Q: What does DFT-r2SCAN give for interstitial H (charge 0; as H on metal; nearest metals Zn at 1.8 Å, In at 2.1 Å, In at 2.7 Å, Ga at 3.2 Å and In at 3.5 Å) in a-InGaZnO4 model prepared by cooling at 270 K/ps (remark: not checked against measurements; a learned potential made the glass; the structure isn't a minimum in HSE06; this form is never the stable one in HSE06)?
A: The standard deviation of the complete electron paramagnetic resonance line shape from hyperfine coupling to indium, gallium and hydrogen nuclei is 30.9 mT, the rms EPR linewidth ΔB_rms (whole pattern, In, Ga and H hyperfine structure, top-contributing nucleus left out) is 14.6 mT and the participation ratio (PR) of the spin density as a fraction of a roughly 170-atom cell is 0.049.